DFT results

Compound, Space group, System, Functional, Remark, ¹⁷O hyperfine coupling (A_xx + A_yy + A_zz)/3 [MHz], A_dip(¹⁷O) (A∥ = A_iso + 2A_dip) [MHz], ¹⁷O NQCC [MHz], Local spin population from Voronoi analysis [electrons]
monoclinic HfO2, P21/c, "Ca on Hf's site next to N on O's site, charge -2, spin 1/2, on the O site with 4 Hf at a mean 2.20 Å, about C1 symmetry, nucleus: O with 3 Hf at 2.11 to 2.16 Å and 1 Ca at 2.28 Å, 2.76 Å from the atom with the most spin", DD-PBE0 on HSE06 geometries, -, -9.03, -3.86, 1.62, 0.021
alpha-aluminum(III) oxide, -, "pair made of a C dopant on an Al site and a Ga dopant on an Al site, charge 0, spin 1/2, about C1 symmetry, nucleus: O with 1 C at 1.39 Å and 3 Al at 1.97 to 2.18 Å, 1.39 Å from the atom with the most spin", DD-PBE0 on HSE06 geometries, this charge is never the stable one, -15.2, -13.8, -9.19, 0.066
monoclinic ZrO2, P21/c, "Y on Zr's site next to interstitial H, charge +1, spin 1/2, about C1 symmetry, nucleus: O with 3 Zr at 2.14 to 2.17 Å and 1 O at 2.31 Å, 2.31 Å from the atom with the most spin", DD-PBE0 on HSE06 geometries, "a lower, rearranged state exists", -53.5, -68.7, -7.14, 0.433